Computed values

(101)-oriented alpha-cristobalite SiO2 with 4.9 Q3 Si-OH surface sites per nm², band of the Si-O stretch of OH bonded to Si (the lower in wavenumber of 2 such; one mode per cell) at the reacting site after the step O-SiMe3* + SiH(NMe2)3 → O-SiH(NMe2)2* + SiMe3(NMe2) (earlier: SiMe3(NMe2) binds at O-H and loses NMe2 as HNMe2), 1.6 nm² surface cell | DFT (PBEsol) (remark: not checked against measurements; the product may have lower forms) | integrated IR absorption intensity per cell, polarised along the surface normal 33 km/mol